Formula & Space group & Case & Functional & Remark & Result & observed \\
\hline
Ba2Sr3P3H & C2/m & (001) surface & r²SCAN & may be polar & surface energy 0.75 J/m2 & - \\
hexagonal Mn$_5$Si$_3$ & P6$_3$/mcm, hexagonal & - & r²SCAN & - & ΔE$_f$ -0.38 eV atom⁻¹ & formation enthalpy -200.83 kJ/mol (298 K) \\